HSE06 hybrid DFT predicts that Pb₂SeTe (space group #8) (remark: doubtful: it includes the strain energy of another functional's geometry) has an E_form of -0.48 eV per atom.

SevenNet-0 (machine-learned potential) predicts that Hf₂Co₃Zn (space group #164) has an E_form of -0.36 eV per atom.

vdW-DF-C09 gives In₂Sc₃Ga₂P₇ (space group #107) (remark: doubtful: it includes the strain energy of another functional's geometry) an E_form of -0.62 eV per atom.

DFT (PBEsol) predicts that Cs₂AuBi (space group #63) has an E_form of -0.42 eV per atom.

HSE06 hybrid DFT gives CaPd₂Sn₂ (space group #139) (remark: doubtful: it includes the strain energy of another functional's geometry) an E_form of -0.74 eV per atom.

HSE06+D3(BJ) gives SnZnSe₂ (space group #156) an E_form of -0.46 eV per atom.

MACE-MPA-0 (machine-learned potential) predicts that UPtCu4 (space group F-43m) has an E_form of -0.16 eV per atom.

PET-MAD-S 1.6 (machine-learned potential) gives In₂B₂P₃Sb (space group #160) an E_form of 0.03 eV per atom.

PET-OMAD-S (machine-learned potential) predicts that Zr₂V₄TaMoGe₄ (space group #107) has an E_form of -0.54 eV per atom.

HSE06 hybrid DFT predicts that FeCo₂Rh (space group #139) (remark: doubtful: the run may have ended in a false, metastable or unconverged electronic or spin state) has an E_form of -0.25 eV per atom.

r2SCAN meta-GGA gives Na2TeF6 (space group P-31c) an E_form of -2.56 eV per atom.

r²SCAN+rVV10 gives SnTaPt₂Se₈ (space group #10) an E_form of -0.50 eV per atom.

r2SCAN meta-GGA predicts that ScPd2Ga4 (space group R-3m) has an E_form of -0.63 eV per atom.

SevenNet-0 (machine-learned potential) gives Sc₃Cu₄ (space group #139) an E_form of -0.23 eV per atom.

HSE06 hybrid DFT predicts that TaFe₂B (space group #63) (remark: doubtful) has an E_form of -0.25 eV per atom.

rev-vdW-DF2 predicts that Zr₃VS₃Se₅ (space group #156) has an E_form of -1.12 eV per atom.